formula; space group; theory; result
tetragonal Sr2MgPd4Al3; P-4m2, tetragonal; r2SCAN meta-GGA; "average QTAIM atomic volume of Sr 18.7 Å³; average QTAIM atomic volume of Mg 7.1 Å³; average QTAIM atomic volume of Pd 31.4 Å³; average QTAIM atomic volume of Al 11.7 Å³"
BaAu2As2; C2/m; r2SCAN meta-GGA; "average QTAIM atomic volume of Ba 26.2 Å³; average QTAIM atomic volume of Au 25.0 Å³; average QTAIM atomic volume of As 22.9 Å³"